Simulation summary

lithium niobium oxide (Li5NbO5) (space group C2/c), V_Nb^{0} center, periodic cell with 44 atoms; HSE06; calculated maximum gap around the Fermi energy 1.968 eV; calculated energy separation between the highest filled and lowest empty states 1.968 eV; net spin magnetisation per cell 3 Bohr magnetons; highest spin magnetic moment among all atomic sites 0.771 Bohr magnetons
NiCuAl4 intermetallic (space group P-3m1), (10-10) face, t_film = 7.3 Å; MACE-MPA-0 (machine-learned potential); surface energy γ 1.0 J m-2
lithium iron tin oxide (LiFeSn2O6) (space group C2/c); r2SCAN (remark: not the ground state); volume per atom 12 A^3/atom
copper fluoride (CuF3), Br_F center in a sheet, 1/24 substitution; MS1; net spin magnetisation per cell 16 Bohr magnetons; highest spin magnetic moment among all atomic sites 1.172 Bohr magnetons
Hf3ZrSe7Te (space group P3m1); vdW-DF-cx; DOS within ~0.4 eV of EF 0.172 states/eV per atom
CsPO2H2 (space group Pnma), Sb substituting for P, 1 in 8; SG4; ΔE_sub 4.2 eV
Ba3Nb4O12 (space group Im-3m), Sr substituting for Ba, 1 in 6; BEEF-vdW (remark: doubtful); DOS within ~0.4 eV of EF 0.184 states/eV per atom
niobium selenide (NbSe2) (space group P6_3/mmc), As_Nb center (site 1 of 2), 1/12 substitution; HSE06+D3(BJ); DOS within ~0.4 eV of EF 0.514 states/eV per atom
Sr2Pt4Zn3Ga intermetallic (space group P-4m2); r2SCAN; DOS within ~0.4 eV of EF 0.321 states/eV per atom
MnAl5 intermetallic (space group P6_322), (10-10) face, t_film = 4.1 Å; PBEsol+SOC; surface energy γ 1.6 J m-2
magnesium nickel arsenide (Mg2Ni3As) (space group P6_3/mmc); PET-OMat-S (machine-learned potential); lowest Γ-point phonon frequency excluding acoustic modes (imaginary reported as negative) 95.44 1/cm
VPd5Au2 intermetallic (space group I4/mmm), (100) face, t_film = 7.9 Å; PET-OMat-S (machine-learned potential); surface energy γ 1.4 J m-2
AuCu (space group Pm-3m), (110) surface, 10.8 Å film; rev-vdW-DF2; work function φ 5.3 eV
Cs4Te5Se (space group Cm); PET-OMAD-S+D3(BJ) (machine-learned potential); volume per atom 38 A^3/atom
Ti2CrCo intermetallic (space group P4/mmm), (110) face, t_film = 8.4 Å; r2SCAN; surface energy γ 1.9 J m-2
BaCu8P4 (space group P-1); r2SCAN; unit-cell parameter a 3.842 Å; length of lattice vector b 7.421 Å; lattice parameter c 7.425 Å; theoretical density 6.470 g/cc; average nearest-neighbour interatomic distance 2.359 Å; shortest nearest-neighbor distance 2.255 Å
copper bismuth sulfide (Cu3BiS4) (space group I-42m); HSE06; DOS within ~0.4 eV of EF 0.379 states/eV per atom
black P (space group Cmce), N_P center, 1/24 substitution; r²SCAN+D3(BJ); ΔE_sub 0.7 eV
MgTi4S8 (space group R-3m), Se substituting for S (4-fold site), 12.5% Se; LDA (VWN); DOS within ~0.4 eV of EF 0.508 states/eV per atom
HfNb2Ir9 intermetallic (space group P-3m1); OFR2; volume per atom 15 A^3/atom
cadmium mercury telluride (CdHg2Te3) (space group Cc), (010) face, t_film = 13.8 Å; N12; EA 4.2 eV
USb (space group Pm-3m); LDA; DOS within ~0.2 eV of EF 3.289 states/eV per atom; mean carrier speed at the Fermi energy 1.174 10⁵ m/s; spin polarisation near the Fermi level 77.99 %; highest spin magnetic moment among all atomic sites 2.134 Bohr magnetons [experimental value: USb (phase not stated): ordered moment 2.78 μB (for U, 78 K, neutron diffraction)]
stannite Cu2CdSnS4 (space group I-42m), Pb_Cu center, 1/8 substitution; HSE06; calculated maximum gap around the Fermi energy 0.901 eV; calculated energy separation between the highest filled and lowest empty states 0.000 eV [experimental value: undoped Cu2CdSnS4 (tetragonal, I-42m): band gap 1.39 eV]
La1 N2 O1 Ta1 (space group Pmc2_1), V_Ta^{0} center, 40-site supercell, all Δμ = 0 relative to the elemental phases; MACE-MPA-0 (machine-learned potential); defect formation enthalpy ΔHf 11.0 eV